Compound & System & Functional & Remark & Standard reduction potential on the SHE scale [V] \\
\hline
the aqueous half-reaction [Cu(C3H2O4)(H2O)3] + e⁻ ⇌ [Cu(C3H2O4)(H2O)2]⁻ + H2O & ligand, in any protonation state: malonate & PBE0-D3(BJ)/SMD//B3LYP-D4 with 12 explicit outer waters & the method's mean absolute error on like measurements is 0.19 V & -0.07 \\